Computed values

Calculations on the etch step (*NH)SiF2(CH3) + HF(g) + NH3(g) → *NH2 + NH3(g) + SiF3(CH3)(g) (HF breaking the last Si-N back bond, with NH3 as the proton's relay) on (101) surface of α-cristobalite SiO2 with a single-silanol density of 4.9 nm⁻² (A_cell = 1.63 nm²) with HSE06-D3(BJ)//r2SCAN+rVV10 with a ωB97M-V cluster correction (remark: not checked against measurements; a proton is already shared or passed in the adsorbed state) yield a simultaneous adsorption energy of both reactant molecules (below zero when bound) of -1.60 eV.
With r2SCAN on r2SCAN+rVV10 geometries, we obtain for a surface Al atom (bonded to 3 N, and to N of the adsorbate; level with the adsorbate-free surface's top heavy atom) beside intact adsorbed Hf(NMe2)4 on bare AlN(10-10) (coverage 0.59 per nm²) (remark: partly dissociated, with a bond stretched by over 18%) a Bader atomic charge q(Al) in the electronic ground state of 2.40 e and a Bader atomic charge q(Al) in the core-hole final state, hole charge counted of 2.66 e.
With r2SCAN+rVV10, we obtain for Sr,W-codoped polar orthorhombic HfO2 (Pca2₁) with 6.25% Sr and 6.25% W on the cation sites (cell relaxed to zero stress, single Hf28Sr2W2O64 SQS, all units switched together via the tetragonal structure) (remark: this method missed its lab check; real films switch at far lower fields) an intrinsic Ec from the steepest slope of the path (forward) of 8.1 MV/cm and an Ec,int from the path's maximum slope, backward direction of 9.8 MV/cm.
Calculations on W replacing Ga in zinc-blende GaP [F-43m] (charge +1, spin 1, about Td symmetry, nucleus: Ga with 4 P at 2.35 to 2.40 Å, 3.89 Å from the atom with the most spin, mean of 12 alike) with r2SCAN on HSE06 geometries yield an atomic spin population (Voronoi partitioning) of 0.026 electrons.
With LAK on r2SCAN geometries, we obtain for an In atom (bonded to 6 O; to 5 O without the defect; 2.42 Å from the defect) at interstitial H (charge -1; as a hydroxyl; nearest metals In at 2.4 Å, In at 2.5 Å, In at 2.5 Å, In at 2.9 Å and Ga at 3.2 Å) in amorphous In-Ga oxide (In:Ga = 2:1) (remark: such values missed their lab check, which had only other elements; a learned potential made the glass; it may ionize in a larger cell; metals trap two of the electrons, and in HSE06 such forms are almost never as stable as charge +1; includes a lasting rearrangement of the glass) an indium-115 quadrupolar coupling C_Q of 214 MHz.
With PBEsol on HSE06 geometries, we obtain for F on O's site next to Y on Hf's site in HfO2 [Pca21] (charge -1, spin 1/2, on the O site with 3 Hf at a mean 2.10 Å, about C1 symmetry, nucleus: Hf with 7 O at 2.06 to 2.25 Å, 3.15 Å from the atom with the most spin) (remark: this charge is never the stable one; the electron may be partly the host's own) an atomic spin population (Voronoi partitioning) of 0.200 electrons.
With r²SCAN, we obtain for a H interstitial complexed with C replacing As in zinc-blende AlAs (charge -2, atom: Al with 1 H at 1.79 Å, 1 C at 2.02 Å, 3 As at 2.53 to 2.74 Å and 1 Al at 2.79 Å, 1.8 Å from the defect) a ground-state q_Bader(Al) of 2.11 e and a defect-induced change in the Bader charge on aluminum of 0.12 e.
With TASK on r2SCAN+rVV10 geometries, we obtain for γ-InSe (R3m) with 3.12 at.% of the Se sublattice occupied by P (5.3×10^20 cm^-3) (bulk layered material, dopants in the neutral charge state, periodically repeated, on the site beside 3 In below the midplane of its layer (along z), pristine-host r2SCAN+rVV10 cell, 3m point symmetry, without SOC) (remark: the same calculation in HSE06 missed its lab check; another form is close in energy, and other methods may prefer it) a c-axis optical mass m*_opt (undoped host, rigid bands, same hole concentration) of 0.273 m0 and an optical mass m*_opt normal to c (undoped host, rigid bands, same hole concentration) of 1.32 m0.